Simulation summary

The (121) surface of YbBr2 [Pbcn] was studied in r2SCAN meta-GGA (remark: perhaps lowered by a distortion), where its γ_surf equals 0.38 J/m².
the TlBa₂TaO₆(110) surface [Fm3̄m] was studied in r2SCAN meta-GGA, where its γ_surf equals 1.19 J/m².
The (0001) surface of Zr5Al2C3 [R-3m] was studied in r2SCAN meta-GGA, where its γ_surf equals 1.88 J/m².
Within r2SCAN meta-GGA, the (001) surface of MnFe5 [Amm2] is found to have a γ_surf of 2.40 J/m².
The (11-1) surface of Ba2YF7 [C2/c] was studied in r2SCAN meta-GGA, where its γ_surf equals 0.46 J/m².
the Fe₁₃Si₂(111) surface [P1̄] was studied in r2SCAN meta-GGA, where its γ_surf equals 2.49 J/m².
the CaZn₂F₆(21̄1̄2) surface [P3̄1m] was studied in r2SCAN+rVV10, where its γ_surf equals 0.72 J/m².
Within r2SCAN+rVV10, the In₅SnSb₃Te(011) surface [C222₁] is found to have a γ_surf of 0.52 J/m².
Within r2SCAN meta-GGA, the SrZr₂O₅(010) surface [Cmcm] is found to have a γ_surf of 1.01 J/m².
Within r2SCAN meta-GGA, the MnZn₈(100) surface [I4/mmm] is found to have a γ_surf of 0.98 J/m².
the Sr₂AuTaO₆(121̄) surface [P2₁/m] was studied in r2SCAN meta-GGA, where its γ_surf equals 1.07 J/m².
Within r2SCAN+rVV10, the (10-12) surface of Si2Te3 [P-31m] is found to have a γ_surf of 0.29 J/m².
Within r2SCAN+U, a (010)-oriented surface of magnesium metavanadate (MgV₂O₆) [P1̄] is found to have a γ_surf of 0.52 J/m².
Within r2SCAN meta-GGA, the (011) surface of Sc6Co2In [Immm] is found to have a γ_surf of 1.46 J/m².
Within r2SCAN meta-GGA, the CuBeGaSe₃(105) surface [I4̄2d] is found to have a γ_surf of 0.47 J/m².
Within r2SCAN meta-GGA, the Zr₄C₃O(010) surface [Cmmm] is found to have a γ_surf of 1.65 J/m².